Calculated properties

* HfPd₄Zn₅ [P4/mmm, #123], (101) facet, 12.1 Å film: LDA (remark: doubtful: it includes the strain energy of another functional's geometry) E_surf 2.19 J m-2